DFT results

Q: What does hybrid DFT (HSE06) give for a Ge substitutional on Al neighboring the H interstitial (Ge_Al–H_i) in AlN (aluminum nitride) (ground-state configuration in each charge state) (remark: the pair may not be bound; not checked against measurements)?
A: The formation energy relative to the unstrained crystal at -1.5% hydrostatic volume strain, charge +2, Fermi energy at the valence band edge is 130 meV, the formation energy relative to the unstrained crystal at +1.5% hydrostatic volume strain, charge +2, Fermi energy at the valence band edge is -126 meV, the formation enthalpy change of the defect in charge state +2 with -2% equibiaxial strain in the (001) plane, Fermi energy at the valence-band edge is -137 meV, the formation enthalpy change of the defect in charge state +2 with +2% equibiaxial strain in the (001) plane, Fermi energy at the valence-band edge is 174 meV, the change in defect formation energy at -1% strain under uniaxial stress along [100] for charge state +2, most favorable orientation, Fermi level at the VBM is -36 meV and the change in defect formation energy at +1% strain under uniaxial stress along [100] for charge state +2, most favorable orientation, Fermi level at the VBM is 33 meV.

Q: What does hybrid DFT (HSE06) give for vanadium (V, which isn't a vacancy) on In's site in bixbyite In2O3 (space group Ia-3) (in its lowest form at each charge) (remark: the supercell may bias an open shell's anisotropy; not checked against measurements)?
A: The formation energy relative to the unstrained crystal at -1.5% hydrostatic volume strain, defect charge 0 is -116 meV, the formation energy relative to the unstrained crystal at +1.5% hydrostatic volume strain, defect charge 0 is 111 meV, the change in defect formation energy at -2% biaxial strain in the (001) plane, most favorable orientation, charge state 0 is -162 meV, the change in defect formation energy at +2% biaxial strain in the (001) plane, most favorable orientation, charge state 0 is 146 meV, the formation energy at -1% strain under [110] uniaxial stress relative to the unstrained crystal, charge state 0, energetically most favourable orientation is -27 meV and the formation energy at +1% strain under [110] uniaxial stress relative to the unstrained crystal, charge state 0, energetically most favourable orientation is 24 meV.

Task: estimate the DFT (PBEsol) result for a substitutional Ni atom (NiAu) in Au (gold) (remark: this method missed its lab check).
Answer: hydrostatic strain-induced shift in formation energy at ΔV/V = -1.5% -102 meV, hydrostatic strain-induced shift in formation energy at ΔV/V = +1.5% 94 meV, E_f(ε) − E_f(0) for biaxial strain ε = -2% in the (111) plane -99 meV, E_f(ε) − E_f(0) for biaxial strain ε = +2% in the (111) plane 71 meV, strain-induced shift in formation energy, uniaxial stress along [100], ε = -1% -4 meV and strain-induced shift in formation energy, uniaxial stress along [100], ε = +1% 5 meV

Task: estimate the hybrid DFT (HSE06) result for Si on La's site in hexagonal La2O3 (space group P-3m1) (in its lowest form at each charge) (remark: not checked against measurements).
Answer: formation energy relative to the unstrained crystal at -1.5% hydrostatic volume strain, charge +1, Fermi energy at the valence band edge -16 meV, formation energy relative to the unstrained crystal at +1.5% hydrostatic volume strain, charge +1, Fermi energy at the valence band edge -5 meV, formation enthalpy change of the defect in charge state +1 with -2% equibiaxial strain in the (001) plane, Fermi energy at the valence-band edge -546 meV, formation enthalpy change of the defect in charge state +1 with +2% equibiaxial strain in the (001) plane, Fermi energy at the valence-band edge 418 meV, change in defect formation energy at -1% strain under uniaxial stress along [100] for charge state +1, most favorable orientation, Fermi level at the VBM -13 meV and change in defect formation energy at +1% strain under uniaxial stress along [100] for charge state +1, most favorable orientation, Fermi level at the VBM 49 meV